With harmonic transition-state theory on r2SCAN+rVV10//rev-vdW-DF2, we obtain for the elementary step CH2CHCHCH2O* + * → CH2CHCCH2O* + H* on Ru(10-15) (remark: the same calculation in rev-vdW-DF2 missed its lab check on barriers) a log10(k_f/s⁻¹) at 200 °C of 8.9, a log10(k_f/s⁻¹) at 300 °C of 9.6, a log10(k_f/s⁻¹) at 400 °C of 10.0 and a log10 of the backward rate constant in site⁻¹ s⁻¹ at 300 °C and unit coverages of 7.2.

Calculations on the reaction Mo(CH2CHCH2)(Cp)* → Mo(CH2CHCH2)* + (Cp)* on Mo(321) with harmonic transition-state theory on RPBE//rev-vdW-DF2 (remark: the barrier may be too low, as DFT didn't follow the whole path; the barrier may be far too high, as the path may not begin at the reactant's lowest pose) yield a log10(k_f/s⁻¹) at 200 °C of 8.3, a log10(k_f/s⁻¹) at 300 °C of 9.3, a log10(k_f/s⁻¹) at 400 °C of 10.0 and a log10 of the backward rate constant in site⁻¹ s⁻¹ at 300 °C and unit coverages of 2.1.